Computed values

r²SCAN on HSE06 geometries predicts that a technetium-on-titanium substitution (Tc(Ti)) in tetragonal SrTiO3 (I4/mcm, No. 140) (charge -1, spin 1, about C2h symmetry, nucleus: Ti with 6 O at 1.87 to 2.00 Å, 3.88 Å from the atom with the most spin, mean of 2 alike) (remark: hardly checked against measurements for such a metal; some of the distortion may be the host's own; in a test radical the isotropic part was over 25% off the all-electron value) has a ⁴⁷Ti isotropic hyperfine coupling constant of 0.34 MHz and an axial component of the ⁴⁷Ti hyperfine tensor, (A∥ − a_iso)/2 of -0.53 MHz. DD-PBE0 on HSE06 geometries predicts that an osmium-on-titanium substitution (Os(Ti)) in rutile (TiO2) (charge +3, spin 1/2, about D2h symmetry, nucleus: Ti with 6 O at 1.85 to 2.07 Å, 3.07 Å from the atom with the most spin, mean of 2 alike) (remark: hardly checked against measurements for such a metal) has a ⁴⁷Ti isotropic hyperfine coupling constant of -12.7 MHz and an axial component of the ⁴⁷Ti hyperfine tensor, (A∥ − a_iso)/2 of -1.69 MHz.